Calculated properties

| Formula | Symmetry | Case | observed | Method | Longitudinal sound velocity vl (polycrystalline) [km s⁻¹] | Transverse sound velocity vt of the polycrystalline aggregate [km s⁻¹] | Elastic-constant Debye temperature TD [K] |
|---|---|---|---|---|---|---|---|
| HfC | No. 225 | on the lattice of TaC | unstrained HfC (Fm-3m): Debye temperature = 553 K (from elastic constants, per gram-atom basis, average or preferred value) | MACE-MPA-0 (machine-learned potential) | 7.323 | 4.304 | 635.5 |